First-principles data

formula & space group & system & method & mean atomic volume [Å^3/atom] \\
\hline
Sn₂GeC & P3m1 & - & PBE & 23 \\
LiLaVO4 & P4/nmm & no spin & r²SCAN+rVV10 & 11 \\